First-principles data

1. cubic GaAs, Ga–Si defect pair (Ga(As)–Si(As)), charge +1, spin 1, about Cs symmetry, nucleus: As with 4 Ga at 2.42 to 2.47 Å, 4.03 Å from the atom with the most spin, mean of 2 alike: HSE06 (remark: the ground state is unsure; the isotropic part lacks core polarization; in a test radical the isotropic part was over 25% off the all-electron value) ⁷⁵As principal hyperfine coupling constant of smallest magnitude -2.59 MHz, ⁷⁵As principal hyperfine coupling constant of intermediate magnitude -4.11 MHz, arsenic-75 hyperfine tensor eigenvalue with the largest absolute value 30.0 MHz